Within r²SCAN, perovskite LaN3W is found to have a formation energy per atom of -1.2 eV atom⁻¹.
Within r²SCAN, monoclinic Hf4KN9Nb2 [P2/m, No. 10] is found to have a formation energy per atom of -1.4 eV atom⁻¹.
CuMn2AlO6 [Ibca] was studied in r2SCAN+U, where its formation energy per atom equals -2.0 eV atom⁻¹.
trigonal Cu2Pt7 [P-31m, No. 162] was studied in r²SCAN, where its formation energy per atom equals -0.1 eV atom⁻¹.
Within r²SCAN, Pr2SiO4Te [Pbcm] is found to have a formation energy per atom of -3.2 eV atom⁻¹.
Within HSE, calcite-type AlBO3 is found to have a formation energy per atom of -2.8 eV atom⁻¹.
Within r²SCAN, cubic Mn2Pa [Fd-3m, No. 227] is found to have a formation energy per atom of 0.0 eV atom⁻¹.
Within r²SCAN, orthorhombic Pd2Sr2Zn [Immm, No. 71] is found to have a formation energy per atom of -0.6 eV atom⁻¹.
Al8O7Cl8 [P21/m] was studied in r2SCAN+rVV10, where its formation energy per atom equals -2.5 eV atom⁻¹.
Within r²SCAN, Mg3In2P4 [P-42c] is found to have a formation energy per atom of -0.5 eV atom⁻¹.
cubic ClCuS4Zn4 [P213, No. 198] was studied in r2SCAN+rVV10, where its formation energy per atom equals -0.9 eV atom⁻¹.
hexagonal Hf3Li2N4 [P63mc, No. 186] was studied in r²SCAN, where its formation energy per atom equals -1.5 eV atom⁻¹.
Within r²SCAN, rhombohedral BaCl6Pd [R-3, No. 148] is found to have a formation energy per atom of -1.4 eV atom⁻¹.
orthorhombic Sc2Se2Te [Immm, No. 71] was studied in r2SCAN+rVV10, where its formation energy per atom equals -1.8 eV atom⁻¹.
monoclinic Al4Cd5S11 [C2, No. 5] was studied in r2SCAN+rVV10, where its formation energy per atom equals -1.0 eV atom⁻¹.
hexagonal RuTe2Y6 [P-62m, No. 189] was studied in r2SCAN+rVV10, where its formation energy per atom equals -0.8 eV atom⁻¹.
Ba3Cd4O7 [C2/m] was studied in r²SCAN, where its formation energy per atom equals -1.9 eV atom⁻¹.
monoclinic Ce2Mo3O12 [C2/c, No. 15] was studied in r²SCAN, where its formation energy per atom equals -2.7 eV atom⁻¹.
Within r2SCAN+rVV10, monoclinic BaHf2S6Sn [P21/m, No. 11] is found to have a formation energy per atom of -1.7 eV atom⁻¹.
orthorhombic AlCl8Nb [Immm, No. 71] was studied in r2SCAN+rVV10, where its formation energy per atom equals -1.7 eV atom⁻¹.
Within r2SCAN+rVV10, triclinic As5FeGdS36Sb17 [P1, No. 1] is found to have a formation energy per atom of -0.4 eV atom⁻¹.
Within r²SCAN, Cs2Cd2O3 [P21/m] is found to have a formation energy per atom of -1.2 eV atom⁻¹.
rhombohedral Al3C3Y [R3m, No. 160] was studied in r²SCAN, where its formation energy per atom equals -0.4 eV atom⁻¹.
Within r2SCAN+rVV10, orthorhombic AsCuNa2 [Cmcm, No. 63] is found to have a formation energy per atom of -0.4 eV atom⁻¹.